formula; symmetry; case; method; remark; average nearest-neighbor outward relaxation at the defect site [Å]; max. displacement of host atoms [Å]
Rh6CaGe3Sb; P-6m2; neutral vacant Rh site (11-fold site), supercell size: 33 atoms; DFT-r2SCAN; -; -0.026; 0.265
TiMnTe4; P-3m1; neutral Mn vacancy, 24-atom cell; r²SCAN+rVV10; -; 0.000; 0.074
Cs4HBr3; Cmmm; neutral Br vacancy (site 1 of 2), 32-atom cell; DFT-r2SCAN; -; 0.067; 0.081
SnGe6; P-1; neutral antisite Ge on the Sn sublattice, supercell size: 28 atoms; DFT-PBEsol; -; -0.130; 0.139
SnRhU; P-62m; neutral vacant Rh site (next to 3 Sn and 6 U), supercell size: 27 atoms; DFT-PBEsol; -; -0.008; 0.213
NiFeAs; P31m; neutral vacant Fe site, supercell size: 27 atoms; DFT-r2SCAN; not the ground state; -0.029; 0.334
ordered Mg0.5Zn0.5S; I-42d; neutral vacant Zn site, supercell size: 32 atoms; DFT-r2SCAN; -; 0.167; 0.172
ordered Ba0.25Ca0.75Al2; P3m1; neutral vacant Ca site (next to 12 Al and 4 Ca), supercell size: 36 atoms; DFT-r2SCAN; -; -0.025; 0.336
Al3Ag5; C2/m; neutral vacant Ag site (site 2 of 3), supercell size: 24 atoms; DFT-r2SCAN; -; -0.039; 0.069
AlGaS2Se; Cm; neutral antisite Ga on the Al sublattice, supercell size: 30 atoms; DFT-r2SCAN; -; 0.024; 0.036
Ga8InAg6; R-3; neutral vacant Ag site, supercell size: 30 atoms; DFT-r2SCAN; -; -0.066; 0.275
Zn8Co4Hf; C2/m; neutral antisite Co on the Zn sublattice (12-fold site), supercell size: 26 atoms; DFT-r2SCAN; -; -0.059; 0.242